{"compound": "cubic GaSb", "space_group": "F4̄3m", "system": "Sb-site S in the core of the 90° Sb-core Shockley partial, Burgers vector 1/6⟨112⟩, line along ⟨110⟩, glide plane (111), core structure: glide set, with the double-period reconstruction, one defect per 17.3 Å of line", "method": "DFT (r2SCAN)", "distance between S and its closest neighboring atom at the core, charge -1 [Å]": 2.37, "net atomic charge of S at the dislocation core from Löwdin population analysis, charge state -1 [e]": -0.19, "distance of the lowest-energy site from the dislocation core centre, charge state -1 [Å]": 3.9, "ΔV/V (Voronoi) of its most favorable site in the clean core (q = -1) [%]": -2.3}